First-principles data

When SnHgSeTe (space group #123) is calculated with PET-OMat-S (machine-learned potential) (remark: doubtful: it includes the strain energy of another functional's geometry), the energy relative to the Amm2 phase is -71.73 meV per atom. When KLaTi2O6 (space group Amm2) (started as Cm) is calculated with rSCAN (remark: doubtful: it includes the strain energy of another functional's geometry), the energy relative to the Amm2 phase is 0.010 meV per atom. We ran HSE12 on AgSbTe2 (space group Cmmm) (remark: doubtful: it includes the strain energy of another functional's geometry) and found that its energy relative to the Amm2 phase is -40.75 meV per atom. We ran AM05 on SnGe (space group #216) (remark: doubtful: it includes the strain energy of another functional's geometry) and found that its energy relative to the Amm2 phase is -101.8 meV per atom. When rhombohedral TiBaO₃ is calculated with DFT (PBEsol), the energy relative to the Amm2 phase is -0.30 meV per atom.